First-principles data

## Fe15Ir in Pm-3m, interstitial nickel (Ni_{i})
r2SCAN results
remark: with the framework broken
Ni–host binding energy for a single guest atom: -3.86 eV

## ZrAl4C4 in P-3m1, interstitial nickel (Ni_{i})
r2SCAN results
Ni–host binding energy for a single guest atom: -1.56 eV
relaxation volume of one Ni interstitial: 5.1 Å3
change in total cell magnetisation on addition of one nickel atom: 0.00 Bohr magnetons

## CoSi4 in I4/mmm, interstitial nickel (Ni_{i})
r2SCAN results
Ni–host binding energy for a single guest atom: 0.96 eV
relaxation volume of one Ni interstitial: 4.7 Å3
change in total cell magnetisation on addition of one nickel atom: 0.00 Bohr magnetons

## Sr2Pt7Ga12 in P-6, interstitial Ni
r2SCAN results
Ni–host binding energy for a single guest atom: -0.15 eV
relaxation volume of one Ni interstitial: 14.0 Å3
change in total cell magnetisation on addition of one nickel atom: 0.00 Bohr magnetons

## Ir2BeGa in Fm-3m, interstitial Ni
r2SCAN results
remark: with one Be atom pushed out of its site
Ni–host binding energy for a single guest atom: -4.13 eV
relaxation volume of one Ni interstitial: 15.2 Å3

## cubic trizirconium tetranitride, interstitial nickel (Ni_{i})
r2SCAN results
Ni–host binding energy for a single guest atom: -3.97 eV
relaxation volume of one Ni interstitial: 22.6 Å3
change in total cell magnetisation on addition of one nickel atom: 0.00 Bohr magnetons

## Hf2Al4C5 in R-3m, interstitial nickel (Ni_{i})
PBEsol results
Ni–host binding energy for a single guest atom: -1.01 eV
relaxation volume of one Ni interstitial: 6.4 Å3
change in total cell magnetisation on addition of one nickel atom: 0.00 Bohr magnetons

## L13 Pt3Cu, interstitial nickel (Ni_{i})
r2SCAN results
Ni–host binding energy for a single guest atom: -2.59 eV
relaxation volume of one Ni interstitial: 13.0 Å3
change in total cell magnetisation on addition of one nickel atom: 1.83 Bohr magnetons

## Zr15N16 in P-1, interstitial nickel (Ni_{i})
r2SCAN results
Ni–host binding energy for a single guest atom: -1.02 eV
relaxation volume of one Ni interstitial: 2.6 Å3
change in total cell magnetisation on addition of one nickel atom: 0.00 Bohr magnetons

## YAl3N4 in Cm, interstitial nickel (Ni_{i})
r2SCAN results
remark: with the framework broken
Ni–host binding energy for a single guest atom: -1.75 eV

## FeGa in R-3m, interstitial nickel (Ni_{i})
r2SCAN results
Ni–host binding energy for a single guest atom: -0.52 eV
relaxation volume of one Ni interstitial: 12.7 Å3
change in total cell magnetisation on addition of one nickel atom: 0.31 Bohr magnetons

## Hf3GeN in Cmcm, interstitial nickel (Ni_{i})
r2SCAN results
Ni–host binding energy for a single guest atom: -2.99 eV
relaxation volume of one Ni interstitial: 16.3 Å3
change in total cell magnetisation on addition of one nickel atom: 0.00 Bohr magnetons

## Sr4Bi6O19 in I23, interstitial nickel (Ni_{i})
r2SCAN results
remark: with one Bi atom pushed out of its site, with the framework broken
Ni–host binding energy for a single guest atom: 1.49 eV

## ThUCu4Si4 in P4/mmm, interstitial nickel (Ni_{i})
r2SCAN results
Ni–host binding energy for a single guest atom: -1.20 eV
relaxation volume of one Ni interstitial: 11.7 Å3
change in total cell magnetisation on addition of one nickel atom: 0.00 Bohr magnetons

## CsC2N5 in C2/c, interstitial nickel (Ni_{i})
r2SCAN results
remark: for that concentration alone
Ni–host binding energy for a single guest atom: -1.31 eV

## Gd3AlO6 in Cmc21, interstitial nickel (Ni_{i})
r2SCAN results
Ni–host binding energy for a single guest atom: -3.80 eV
relaxation volume of one Ni interstitial: 9.4 Å3
change in total cell magnetisation on addition of one nickel atom: 0.00 Bohr magnetons

## platinum dinitride in Pa-3, interstitial nickel (Ni_{i})
r2SCAN results
Ni–host binding energy for a single guest atom: -8.40 eV
relaxation volume of one Ni interstitial: 18.4 Å3
change in total cell magnetisation on addition of one nickel atom: 0.00 Bohr magnetons

## Ni5Ge2 in P63cm, native nickel interstitial (Ni_{i})
r2SCAN results
Ni–host binding energy for a single guest atom: -0.30 eV
relaxation volume of one Ni interstitial: 7.3 Å3
change in total cell magnetisation on addition of one nickel atom: 0.00 Bohr magnetons

## BiIn3Te4 in I4/mmm, interstitial nickel (Ni_{i})
r2SCAN+rVV10 results
remark: sensitive to the k-mesh
Ni–host binding energy for a single guest atom: -0.63 eV

## Zr2GaC in P63/mmc, interstitial nickel (Ni_{i})
r2SCAN results
Ni–host binding energy for a single guest atom: 0.70 eV
relaxation volume of one Ni interstitial: 3.1 Å3
change in total cell magnetisation on addition of one nickel atom: 0.00 Bohr magnetons

## SrNb8O14 in Pbam, interstitial Ni
r2SCAN results
remark: may include the filling of a band
Ni–host binding energy for a single guest atom: -2.39 eV

## HfZr5N5 in C2/m, interstitial nickel (Ni_{i})
r2SCAN results
Ni–host binding energy for a single guest atom: -1.17 eV
relaxation volume of one Ni interstitial: 9.8 Å3
change in total cell magnetisation on addition of one nickel atom: 0.00 Bohr magnetons

## Zr2Ti2GaC3 in P63/mmc, interstitial Ni
r2SCAN results
Ni–host binding energy for a single guest atom: 0.24 eV
relaxation volume of one Ni interstitial: 5.6 Å3
change in total cell magnetisation on addition of one nickel atom: 0.00 Bohr magnetons

## Ti2GeSi3 in C2221, interstitial nickel (Ni_{i})
r2SCAN results
Ni–host binding energy for a single guest atom: -0.40 eV
relaxation volume of one Ni interstitial: 16.7 Å3
change in total cell magnetisation on addition of one nickel atom: 0.00 Bohr magnetons